DFT results

IrPtRu2Ni4Si4 (I4mm)
functional: vdW-DF-C09
DOS near EF (about ±0.4 eV): 0.846 states/eV per atom
maximum atom-resolved spin moment: 0.000 μB

γ′-GaNi3
functional: HSE06
DOS near EF (about ±0.4 eV): 0.269 states/eV per atom
spin polarisation in the vicinity of the Fermi level: -8.09 %
maximum atom-resolved spin moment: 0.525 μB

Pt3STe5 (R3)
functional: r²SCAN+D3(BJ)
DOS near EF (about ±0.4 eV): 0.345 states/eV per atom
ω_max(Γ) of the simulation cell: 253.8 cm-1

intermetallic NiAl2 (No. 71)
functional: r²SCAN
DOS near EF (about ±0.4 eV): 0.319 states/eV per atom
ω_max(Γ) of the simulation cell: 421.2 cm-1